First-principles data

We ran r2SCAN on ordered Sc0.5Al0.5N (Pna21) and found that its atomic volume is 12 Å3/atom.
We ran r2SCAN on ordered ScIn0.5Al2.5 (P4/mmm) and found that its atomic volume is 18 Å3/atom.
We ran r2SCAN0 on Sr3Lu4O9 (R32) and found that its atomic volume is 15 Å3/atom.
When AlBiTe2Zn2 (P3m1) is calculated with r2SCAN+rVV10, the atomic volume is 29 Å3/atom.
When AsBr2Hf4N4 (R-3m) is calculated with r2SCAN+rVV10, the atomic volume is 17 Å3/atom.
When hexagonal Laves phase Co2Mg is calculated with r2SCAN, the atomic volume is 13 Å3/atom.
We ran r2SCAN on zeta-N3Ti4 and found that its atomic volume is 11 Å3/atom.
We ran r2SCAN on S4SnZn2 (I-42m) and found that its atomic volume is 23 Å3/atom.
When InNb2Zr2 (I4/mmm) is calculated with r2SCAN, the atomic volume is 21 Å3/atom.
We ran r2SCAN on Zn3Al (R-3m) and found that its atomic volume is 15 Å3/atom.
When Bi4Sb6Sr11 (I4/mmm) is calculated with r2SCAN+rVV10, the atomic volume is 35 Å3/atom.
We ran r2SCAN on C4Na5S2 (P-3m1) and found that its atomic volume is 19 Å3/atom.
We ran r2SCAN on CsCuS2 (Cmcm) and found that its atomic volume is 35 Å3/atom.
We ran r2SCAN on In2Ni2O8ScSn (C2/m) and found that its atomic volume is 12 Å3/atom.
When Rb4HgGa12Sb6P4 (I-43m) is calculated with r2SCAN, the atomic volume is 25 Å3/atom.
When ordered Nb3Sn0.25Ge0.75 (Fm-3) is calculated with LDA, the atomic volume is 17 Å3/atom.